Computed values

reaction HfCp2(NH)* → HfCp2* + NH* on Hf/N-terminated HfN(100) by harmonic transition-state theory on r²SCAN+rVV10//rev-vdW-DF2 (remark: the same calculation in rev-vdW-DF2 missed its lab check on barriers; an adsorbate's ring lies on the surface, and has nearly left its metal; the barrier may be far too high, as the path may not begin at the reactant's lowest pose) → log10(k_f/s⁻¹) at 200 °C -11.2, log10(k_f/s⁻¹) at 300 °C -7.1, log10(k_f/s⁻¹) at 400 °C -4.1
RhAl (Pm-3m), dissolved Ni, rich limits set by the pure elements or spontaneous vacancies, ignoring other compounds by PBEsol on r²SCAN geometries (remark: the same calculation in r2SCAN missed its lab check; this route is in doubt) → Rh-rich equilibrium activation enthalpy of diffusion via V_Rh, with its most stable site as the zero of energy 6.96 eV, equilibrium activation energy for diffusion by the Rh vacancy mechanism, relative to its most stable site (Al-rich limit) 3.39 eV
the reaction Si3H8* → SiH3SiHSiH3* + H* on Si-terminated NiSi2(111) precovered with 15.6 Si per nm², 1.15 nm² cell by rev-vdW-DF2 → Si-H separation at the saddle point for the dissociating bond 1.75 Å, ν‡ (magnitude of the imaginary frequency, fixed slab) 460 cm^-1, net QTAIM charge on the adsorbate in the transition state -0.19 e, E_ZPE(TS) − E_ZPE(IS) -0.12 eV
clean InP(110) slab, etch step *InCl + HCl(g) → *InCl-Cl + H (on 1 P), where Cl is shared with In (HCl splitting its H-Cl bond; once the site has reacted with 1 HCl), 1.47 nm² surface cell by r²SCAN+rVV10 → change in zero-point energy on adsorption, before reaction 0.03 eV
ZnInGaO4 (R3m, rhombohedral), Fe dopant on an In site, ordered configuration, +2 charge state, 3 unpaired spins, carrier scattering excluded, defect density 1e20 cm⁻³ by HSE06 (partly with r²SCAN force constants) + T-matrix and Boltzmann transport (remark: the same calculation in r2SCAN missed its lab check on dopants that give free carriers; leaves out scattering by the defect's spin or reorientation; the change in the bonds probably reaches beyond the atoms calculated; the real, disordered material conducts heat much less well) → mean phonon-defect scattering rate τ⁻¹ at 3 THz from the mass perturbation V_M alone 11 ns⁻¹
reaction C2H4* → 2 CH2* on Si-terminated PtSi(011) (axes b < a < c) precovered with 15.8 Si per nm², surface cell area 1.58 nm² by r²SCAN+rVV10//rev-vdW-DF2 (remark: the same calculation in rev-vdW-DF2 missed its lab check on clean surfaces' barriers; the surface itself rearranges; the layer rearranges into a higher form than its reference, and a lower one may exist; the barrier may be too high, as the path starts above the reactants' lowest state; the search may have missed a lower arrangement of the layer) → forward barrier E_a,fwd, referenced to the adsorbed reactant 2.62 eV
amorphous mixed oxide of indium, gallium and zinc in the atomic proportions 3:1:1, In atom (neighbours O at 2.14, 2.17, 2.23, 2.26 and 2.35 Å; H at 1.85 Å; nearest metal Zn at 3.11 Å; 1.85 Å from the defect) at interstitial H (charge -1; as H on metal; nearest metals In at 1.8 Å, In at 2.0 Å, Ga at 3.2 Å, Zn at 3.3 Å and Ga at 3.5 Å) by LAK ΔSCF on r²SCAN geometries (remark: not checked against measurements; a learned potential made the glass; usually not the lowest form at this charge; without the cell's charged background, about 0.2 eV higher per unit of positive charge) → In 3d core-level shift (CLS) from the mean In binding energy in the pristine film -0.07 eV
subsurface interstitial B under the Si/Ti-terminated TiSi(210) surface, axes b < c < a, 1.0 B atoms/nm², most stable site up to 2.15 Å deep by rev-vdW-DF2 (remark: this method missed its lab check on pure metals; run without spin, though it may be magnetic; a host atom moved far off its site) → ΔE_abs for BH3(g) → B(abs) + 3/2 H2(g) (negative if exothermic) -1.12 eV, energy relative to adsorbed B -1.60 eV
adsorbed Al(CH3)3 on Al-terminated RuAl(100) carrying 13.0 pre-adsorbed F per nm², surface cell area 1.07 nm² by rev-vdW-DF2 (remark: this method missed its lab check on clean surfaces; the surface itself rearranges; the layer rearranges into a higher form than its reference, and a lower one may exist; it binds differently on the clean surface) → change in adsorption energy relative to the clean surface (positive = weaker binding) 0.33 eV
wurtzite GaN (P6_3mc, hexagonal), F dopant on a N site complexed with an In dopant on a Ga site, charge 0, atom: In with 3 N at 2.17 to 2.19 Å, 1 F at 2.74 Å and 1 Ga at 2.80 Å, part of the defect by PBEsol ΔSCF on r²SCAN geometries (remark: such values missed their lab check, which had only other elements) → ΔE_B(In 3d) relative to In_Ga (q = 0) -0.48 eV
m-Hf0.5Zr0.5O2 (space group P21/c) with substitutional La at 6.25% of cation sites and Cl at 3.12% of anion sites, cell and ions relaxed to zero stress, single Hf15Zr15La2O62Cl2 SQS cell by r²SCAN+rVV10 → ECN(La) 6.4, mean bond distance of La to its bonded neighbours 2.379 Å, ECN(Hf) 6.6, mean bond distance of Hf to its bonded neighbours 2.134 Å, ECN(Zr) 6.6, mean bond distance of Zr to its bonded neighbours 2.149 Å
bare Rh(111) surface, ordered monolayer of the carboxylic acid C13H23F3O2 (R-COOH → RCOO* + ½ H2, R = 12,12,12-trifluorododecyl), coverage 4.6 molecules nm⁻², 2 per surface cell by rev-vdW-DF2 (remark: this kind of calculation missed its lab check) → d_SAM (top uncoated-surface atom to top adsorbate atom, excl. H) 17.0 Å